monoclinic C12H8AgN5O3 (#5); rVV10; formation energy per atom: -0.05 eV atom⁻¹
trigonal LiMnIrO6 (#163); PBEsol (remark: doubtful); formation energy per atom: -1.20 eV atom⁻¹
monoclinic ordered Hf2.5Ti1.5W3 (#6); PET-OMat-S (machine-learned potential); formation energy per atom: 0.10 eV atom⁻¹
tetragonal ordered Cd0.2Zn0.8Se (#139); GAM (remark: doubtful: it includes the strain energy of another functional's geometry); formation energy per atom: -0.10 eV atom⁻¹
orthorhombic Zr2TaMoGe2 (#26); PBEsol; formation energy per atom: -0.71 eV atom⁻¹
Ti6RhCu (I4/mmm); PBEsol; formation energy per atom: -0.26 eV atom⁻¹
tetragonal Y3Fe2Au (#123); PBEsol; formation energy per atom: -0.14 eV atom⁻¹
Zr2Br5Cl (Amm2); HSE06+D3(BJ); formation energy per atom: -1.80 eV atom⁻¹